First-principles data

HISS run on SrLa₂Sn₂(100) slab (#127), 9.0 Å film (remark: doubtful: it includes the strain energy of another functional's geometry) finished: surface energy = 0.87 J/m²
DFT (r2SCAN) run on KLaSSe (R3m), (11-20) surface, 10.8 Å film finished: surface energy = 0.69 J/m²
SCAN+rVV10 run on Hf₃NbAl₂(112̄0) slab (#164), 9.5 Å film (remark: doubtful: it includes the strain energy of another functional's geometry) finished: surface energy = 2.16 J/m²
WC run on TaRh₂Zn(100) slab (#139), 10.2 Å film (remark: doubtful: it includes the strain energy of another functional's geometry) finished: surface energy = 2.58 J/m²
MACE-MPA-0 (machine-learned potential) run on RbEuS2 (R-3m), (11-20) surface, 6.2 Å film finished: surface energy = 0.56 J/m²
WC run on Ag₂CuZn₃(010) slab (#65), 6.3 Å film (remark: doubtful: it includes the strain energy of another functional's geometry) finished: surface energy = 1.57 J/m²
rev-vdW-DF2 run on Heusler ZrNi₂Ga(110) slab, 8.5 Å film (remark: doubtful: it includes the strain energy of another functional's geometry) finished: surface energy = 1.78 J/m²
DFT-PBEsol run on Rh₄Ni₅(100) slab (#139), 3.9 Å film finished: surface energy = 2.76 J/m²
DFT (r2SCAN) run on Ta₂RuFe₃(101̄0) slab (#194), 4.1 Å film finished: surface energy = 2.71 J/m²
DFT-PBEsol run on La₂BiTe(110) slab (#141), 9.2 Å film finished: surface energy = 0.89 J/m²
DFT-PBEsol run on AgCu5 (P4/mmm), (110) surface, 5.6 Å film finished: surface energy = 1.60 J/m²
TM run on AlB2-type CrB2 (P6/mmm), (10-11) surface, 9.6 Å film (remark: doubtful: it includes the strain energy of another functional's geometry) finished: surface energy = 1.97 J/m²